Calculated properties

Compound	Functional	Remark	Result
splitting of chemisorbed SiHF$_3$ into adsorbed SiF$_3$ and a hydrogen adatom on Si-terminated CoSi$_2$(111)	r²SCAN+rVV10//rev-vdW-DF2	the same calculation in rev-vdW-DF2 missed its lab check; DFT didn't follow the whole path	activation energy (E$_a$) relative to the adsorbed reactant state 0.37 eV; TS energy vs. gas-phase reactant 0.14 eV
splitting of chemisorbed MoOI$_2$ into adsorbed MoOI and an iodine adatom on Si-terminated Mo$_3$Si(110)	rev-vdW-DF2	this method missed its lab check	activation energy (E$_a$) relative to the adsorbed reactant state 0.28 eV
the reaction SiCl2CH3* → SiClCH3* + Cl* on Ni(111)	rev-vdW-DF2	this method missed its lab check	activation energy (E$_a$) relative to the adsorbed reactant state 0.01 eV
decomposition of chemisorbed or physisorbed CH$_3$C(O)CHCCH$_2$ to surface-bound CH$_3$C(O)CHCCH and H on Al/Ir-terminated IrAl(110)	RPBE//rev-vdW-DF2	-	activation energy (E$_a$) relative to the adsorbed reactant state 0.64 eV; TS energy vs. gas-phase reactant -0.93 eV
the reaction BNB* → BN* + B* on Mo(321)	optB88-vdW//rev-vdW-DF2	the same calculation in rev-vdW-DF2 missed its lab check; a lower path, on which other bonds change too, may exist	activation energy (E$_a$) relative to the adsorbed reactant state 0.51 eV
CH$_3$CH$_2$CH$_2$CH$_2$* ⟶ CH$_3$CH$_2$CH$_2$CH* + H* at the Al-terminated (110) facet of γ-phase TiAl	RPBE//rev-vdW-DF2	-	activation energy (E$_a$) relative to the adsorbed reactant state 1.24 eV
splitting of surface-bound CH$_3$ into surface-bound CH$_2$ and one hydrogen adatom on the nickel/silicon-terminated (010) face of NiSi (b the shortest axis, c the longest)	RPBE//rev-vdW-DF2	-	activation energy (E$_a$) relative to the adsorbed reactant state 1.55 eV
breakdown of CCHC already adsorbed on ruthenium (10-11) into CHC* and adsorbed C	optB88-vdW//rev-vdW-DF2	the same calculation in rev-vdW-DF2 missed its lab check	activation energy (E$_a$) relative to the adsorbed reactant state 0.31 eV